{"formula": "In2O3 (Ia-3) with Re on 3.12% of the In sites (9.5×10²⁰ cm⁻³)", "case": "periodic array of neutral dopants, site beside 6 O, at the undoped r2SCAN lattice, site symmetry -3, no spin-orbit coupling", "xc": "HSE06 on r²SCAN geometries", "remark": "not checked against measurements", "EF − EC (rigid-band approximation, undoped host at the same electron concentration) [eV]": 1.201, "D(EF) for rigid bands of the pure host at matched electron density [per eV per cm³]": 1.5e+21}
{"formula": "AlP (F-43m) with Sn on 6.25% of the Al sites (1.5×10²¹ cm⁻³)", "case": "periodic array of neutral dopants, at the undoped r2SCAN lattice, no spin-orbit coupling", "xc": "TASK on r²SCAN geometries", "remark": "not checked against measurements; the Fermi level is uncertain", "Fermi level position above the CBM [eV]": 0.450}
{"formula": "cubic SrTiO3 (Pm-3m) with a 3.7% Ta fraction on the Ti sublattice (6.2×10²⁰ cm⁻³)", "case": "neutral dopants on a regular lattice, r2SCAN cell of the dopant-free crystal, SOC off", "xc": "TASK on r²SCAN geometries", "remark": "not checked against measurements; forms that distort the whole host were lower", "Fermi level referenced to the CBM in the charged, jellium-compensated undoped cell with as many conduction electrons [eV]": 0.103}
{"formula": "cubic BN (F-43m) with a 3.12% Se fraction on the N sublattice (2.7×10²¹ cm⁻³)", "case": "neutral dopants on a regular lattice, r2SCAN cell of the dopant-free crystal, SOC off", "xc": "LAK on r²SCAN geometries", "remark": "not checked against measurements; the Fermi level is uncertain", "Fermi level position above the CBM [eV]": 0.611}
{"formula": "In2O3:I (Ia-3, [I] = 4.8×10²⁰ cm⁻³, 1.04% of O sites)", "case": "neutral dopants on a regular lattice, r2SCAN cell of the dopant-free crystal, SOC off", "xc": "LAK on r²SCAN geometries", "remark": "not checked against measurements", "EF − EC (rigid-band approximation, undoped host at the same electron concentration) [eV]": 0.813, "D(EF) for rigid bands of the pure host at matched electron density [per eV per cm³]": 1.1e+21}
{"formula": "AlP (F-43m) with Ge on 1.56% of the Al sites (3.8×10²⁰ cm⁻³)", "case": "periodic array of neutral dopants, at the undoped r2SCAN lattice, no spin-orbit coupling", "xc": "LAK on r²SCAN geometries", "remark": "not checked against measurements; dopant states pin the Fermi level, so the carrier count is an estimate", "EF − EC (rigid-band approximation, undoped host at the same electron concentration) [eV]": 0.114, "D(EF) for rigid bands of the pure host at matched electron density [per eV per cm³]": 1.9e+21}
{"formula": "GaAlAs2 (P-4m2) with Si on 6.25% of the Al sites (6.8×10²⁰ cm⁻³)", "case": "ordered alloy, periodic array of neutral dopants, at the undoped r2SCAN lattice, no spin-orbit coupling", "xc": "HSE06 on r²SCAN geometries", "remark": "not checked against measurements; the sampled k-points may miss some valleys", "Fermi level referenced to the CBM in the charged, jellium-compensated undoped cell with as many conduction electrons [eV]": 0.395}
{"formula": "InGaZnO4 (R3m) doped with tantalum to 4.9×10²⁰ atoms/cm³ (4% of the gallium sites)", "case": "crystalline, Ga and Zn in distinct layers, ordered neutral dopants, lattice constants fixed at pristine r2SCAN values, SOC neglected", "xc": "r²SCAN", "remark": "not checked against measurements", "EF − EC (rigid-band approximation, undoped host at the same electron concentration) [eV]": 1.135, "D(EF) for rigid bands of the pure host at matched electron density [per eV per cm³]": 1.7e+21}
{"formula": "In2O3:Sb (Ia-3, [Sb] = 4.8×10²⁰ cm⁻³, 1.56% of In sites)", "case": "uncharged dopants in a regular array, each next to 6 oxygen atoms, r2SCAN lattice as before doping, SOC ignored", "xc": "r²SCAN", "remark": "not checked against measurements", "Fermi level referenced to the CBM in the charged, jellium-compensated undoped cell with as many conduction electrons [eV]": 1.212}
{"formula": "MgZnO2:Ce (space group Pmc2₁) with Ce substituting 6.25% of Zn, [Ce_Zn] = 1.3×10²¹ cm⁻³", "case": "non-SOC calculation, ordered alloy host at its undoped r2SCAN lattice constants, periodic neutral impurity array", "xc": "HSE06 on r²SCAN geometries", "remark": "not checked against measurements", "EF − EC (rigid-band approximation, undoped host at the same electron concentration) [eV]": 1.103, "D(EF) for rigid bands of the pure host at matched electron density [per eV per cm³]": 2.2e+21}
{"formula": "Ce-doped α-Ga2O3 (space group R-3c), 1.56% Ce on the Ga sublattice, 6.5×10²⁰ cm⁻³", "case": "neutral dopants on a regular lattice, r2SCAN cell of the dopant-free crystal, SOC off", "xc": "LAK on r²SCAN geometries", "remark": "not checked against measurements; dopant states pin the Fermi level, so the carrier count is an estimate", "EF − EC (rigid-band approximation, undoped host at the same electron concentration) [eV]": 0.257, "D(EF) for rigid bands of the pure host at matched electron density [per eV per cm³]": 5.3e+20}
{"formula": "In_Cd-doped wurtzite CdS (P63mc, 2.78% of Cd sites, 5.5×10²⁰ cm⁻³)", "case": "ordered neutral dopants, r2SCAN+rVV10 lattice parameters of the pristine host, spin-orbit coupling neglected", "xc": "r²SCAN", "remark": "not checked against measurements", "EF − EC (rigid-band approximation, undoped host at the same electron concentration) [eV]": 0.946, "D(EF) for rigid bands of the pure host at matched electron density [per eV per cm³]": 1.3e+21}
{"formula": "P-4m2 phase of Si3Ge with bismuth substituted for 3.12% of its germanium atoms (3.8×10²⁰ dopants per cm³)", "case": "non-SOC calculation, ordered alloy host at its undoped r2SCAN lattice constants, periodic neutral impurity array", "xc": "HSE06 on r²SCAN geometries", "remark": "not checked against measurements", "EF − EC (rigid-band approximation, undoped host at the same electron concentration) [eV]": 0.297, "D(EF) for rigid bands of the pure host at matched electron density [per eV per cm³]": 3e+21}
{"formula": "HfS2:Cl (space group P-3m1) with Cl substituting 5.56% of S, [Cl_S] = 1.7×10²¹ cm⁻³", "case": "layered bulk, periodic dopants (q = 0), undoped r2SCAN+rVV10 cell, w/o SOC", "xc": "r²SCAN on r²SCAN+rVV10 geometries", "remark": "not checked against measurements", "Fermi level referenced to the CBM in the charged, jellium-compensated undoped cell with as many conduction electrons [eV]": 0.185}
{"formula": "I_S-doped wurtzite CdS (P63mc, 2.78% of S sites, 5.5×10²⁰ cm⁻³)", "case": "ordered neutral dopants, r2SCAN+rVV10 lattice parameters of the pristine host, spin-orbit coupling neglected", "xc": "HSE06 on r²SCAN geometries", "remark": "not checked against measurements", "Fermi level referenced to the CBM in the charged, jellium-compensated undoped cell with as many conduction electrons [eV]": 0.972}
{"formula": "AlAs (space group F-43m) doped with 3.4×10²⁰ cm⁻³ Si occupying 1.56% of the Al sublattice", "case": "neutral dopants on a regular lattice, r2SCAN cell of the dopant-free crystal, SOC off", "xc": "HSE06 on r²SCAN geometries", "remark": "not checked against measurements", "Fermi level position above the CBM [eV]": 0.210}
{"formula": "hexagonal ZnO (P63mc) in which B substitutes for 1.39% of the Zn (dopant concentration 5.9×10²⁰ cm⁻³)", "case": "neutral dopants on a regular lattice, r2SCAN cell of the dopant-free crystal, SOC off", "xc": "TASK on r²SCAN geometries", "remark": "not checked against measurements", "Fermi level referenced to the CBM in the charged, jellium-compensated undoped cell with as many conduction electrons [eV]": 0.793}
{"formula": "MgZnO2:Al (space group Pmc2₁) with Al substituting 6.25% of Mg, [Al_Mg] = 1.3×10²¹ cm⁻³", "case": "non-SOC calculation, ordered alloy host at its undoped r2SCAN lattice constants, periodic neutral impurity array", "xc": "r²SCAN", "remark": "not checked against measurements", "Fermi level position above the CBM [eV]": 1.090}
{"formula": "MgZnO2:Si (space group Pmc2₁) with Si substituting 6.25% of Mg, [Si_Mg] = 1.3×10²¹ cm⁻³", "case": "non-SOC calculation, ordered alloy host at its undoped r2SCAN lattice constants, periodic neutral impurity array", "xc": "HSE06 on r²SCAN geometries", "remark": "not checked against measurements", "EF − EC (rigid-band approximation, undoped host at the same electron concentration) [eV]": 1.589, "D(EF) for rigid bands of the pure host at matched electron density [per eV per cm³]": 3.3e+21}
{"formula": "InSb (F-43m) with Te on 3.12% of the Sb sites (4.5×10²⁰ cm⁻³)", "case": "periodic array of neutral dopants, at the undoped r2SCAN+rVV10 lattice, no spin-orbit coupling", "xc": "HSE06 on r²SCAN geometries", "remark": "not checked against measurements", "EF − EC (rigid-band approximation, undoped host at the same electron concentration) [eV]": 0.979, "D(EF) for rigid bands of the pure host at matched electron density [per eV per cm³]": 2.5e+21}
{"formula": "crystalline InGaZnO4 (R3m) at a substitutional Sb doping level of 1.4×10²¹/cm³ (Zn-site fraction 11.1%)", "case": "crystalline, Ga and Zn in distinct layers, ordered neutral dopants, lattice constants fixed at pristine r2SCAN values, dopant site symmetry m, SOC neglected", "xc": "HSE06 on r²SCAN geometries", "remark": "not checked against measurements; another form is close in energy, and other methods may prefer it", "Fermi level referenced to the CBM in the charged, jellium-compensated undoped cell with as many conduction electrons [eV]": 1.374}
{"formula": "cubic SrTiO3 (Pm-3m) with Sb on 12.5% of the Ti sites (2.1×10²¹ cm⁻³)", "case": "periodic array of neutral dopants, at the undoped r2SCAN lattice, no spin-orbit coupling", "xc": "HSE06 on r²SCAN geometries", "remark": "not checked against measurements; forms that distort the whole host were lower; the Fermi level is uncertain", "Fermi level position above the CBM [eV]": 0.356}
{"formula": "HfS2 (P-3m1) with 1.04% Cl substitution for S (3.1×10²⁰ cm⁻³)", "case": "layered bulk, periodic dopants (q = 0), undoped r2SCAN+rVV10 cell, w/o SOC", "xc": "r²SCAN on r²SCAN+rVV10 geometries", "remark": "not checked against measurements", "Fermi level referenced to the CBM in the charged, jellium-compensated undoped cell with as many conduction electrons [eV]": 0.075}
{"formula": "crystalline AlP (F-43m) containing 6.25 Te_P impurities per hundred P sites (1.5×10²¹ cm⁻³)", "case": "neutral dopants on a regular lattice, r2SCAN cell of the dopant-free crystal, SOC off", "xc": "TASK on r²SCAN geometries", "remark": "not checked against measurements", "Fermi level referenced to the CBM in the charged, jellium-compensated undoped cell with as many conduction electrons [eV]": 0.567}
{"formula": "Cl-doped rutile GeO2 (P42/mnm) with 2.08% of the O sites substituted (1.5×10²¹ cm⁻³)", "case": "neutral dopants on a regular lattice, r2SCAN cell of the dopant-free crystal, SOC off", "xc": "TASK on r²SCAN geometries", "remark": "not checked against measurements", "Fermi level position above the CBM [eV]": 1.181}